{"formula": "a-InZnO (In:Zn = 1:3)", "case": "nearest metal to an H on metal at an O vacancy holding one H (charge +1)", "xc": "DFT (r2SCAN)", "remark": "such values missed their lab check; a learned potential made the glass; some sites aren't minima in HSE06; some sites include a lasting rearrangement of the glass", "average magnitude of C_Q(⁶⁷Zn) over 20 such Zn sites [MHz]": 17.6, "smallest absolute ⁶⁷Zn quadrupole coupling constant C_Q among 20 sites occupied by Zn [MHz]": 9.2, "largest absolute ⁶⁷Zn NQCC (C_Q) of 20 sites with Zn in that position [MHz]": 38.9, "spread (1 s.d.) in the absolute value of the nuclear quadrupole coupling constant C_Q of ⁶⁷Zn among 20 sites where the atom is zinc [MHz]": 6.6}